Computed values

crystal	case	theory	restoring force on the TiO group at t = 9.2 fs [eV/Å]	restoring force on the TiO group at t = 19.35 fs [eV/Å]	restoring force on the TiO group at t = 30.47 fs [eV/Å]	restoring force on the TiO group at t = 43.15 fs [eV/Å]	restoring force on the TiO group at t = 60.35 fs [eV/Å]	restoring force on the TiO group at t = 79.23 fs [eV/Å]
O-substituted TiN(100) (5.6 O per nm² on N sites), initially bare	recoil ejection of TiO from the surface, E_kick = 11.17 eV away from the surface along its normal, on TiO as a whole incl. bridging ligands, single run, 3 Ti-N, 1 Ti-O and 4 O-Ti anchoring bonds, Ti 0.27 Å below the topmost atom, 0.71 nm² cell, 0 K	r²SCAN molecular dynamics	3.01	4.09	4.51	3.30	1.60	2.16